Calculated properties

a free-standing (110) film of 8 cation layers cut from polar orthorhombic (Pca21) Hf0.5Zr0.5O2, polar axis c, Hf and Zr in alternate planes, with 3 H2O taken up on each face per 37 Å² cell; r2SCAN+rVV10 (remark: the same calculation in HSE06 missed its lab check; sensitive to the arrangement of H; the k-mesh can miss a band edge); ionization energy from the bulk VBM averaged over both surfaces 5.85 eV
freestanding (001)-oriented HfO2 thin film 6 cation layers thick, cut from the ferroelectric orthorhombic Pca2_1 phase, polar axis c, 1×2 cell, with 2 × (OH⁻ added on the positive face and H⁺ added on the negative face), doped with 1 N for O and 1 F for O per 52 Å² cell, dopants in the middle layers; one-shot HSE06 on r2SCAN+rVV10 orbitals and geometries (remark: not checked against measurements; sensitive to the arrangement of H; the k-mesh can miss a band edge); ionization potential (IP) on the positive-polarization side 6.78 eV; ionization energy of the negative polar surface 5.97 eV; E_vac − E_CBM at the positive polar face 2.13 eV; electron affinity (negative polarization face) 1.33 eV; calculated energy gap (counting any surface states) 4.65 eV
a free-standing (011) film of 8 cation layers cut from monoclinic (P21/c) ZrO2, with 3 HF taken up on each face per 38 Å² cell; r2SCAN+rVV10 (remark: not checked against measurements; sensitive to the arrangement of H; the k-mesh can miss a band edge); mean IE of the two faces 7.93 eV; average electron affinity (EA) of the top and bottom surfaces 3.49 eV; calculated energy gap (counting any surface states) 4.44 eV
slab model of the tetragonal HfO2 (101) surface (P42/nmc, free-standing, 6 cation layers), indexed on a 3.6 × 3.6 × 5.2 Å cell, bare, doped with 2 Sm for Hf and 1 O vacancy per 45 Å² cell, dopants in the outermost cation layer; one-shot HSE06 on r2SCAN+rVV10 orbitals and geometries (remark: not checked against measurements; the doped film is only metastable; the k-mesh can miss a band edge; 4f levels left out); ionization potential (IP) at the face nearest the dopants 7.67 eV; ionization potential on the side away from the dopants 7.88 eV; surface electron affinity on the side of the slab closer to the dopants 1.91 eV; electron affinity of the far surface 2.12 eV; calculated energy gap (counting any surface states) 5.76 eV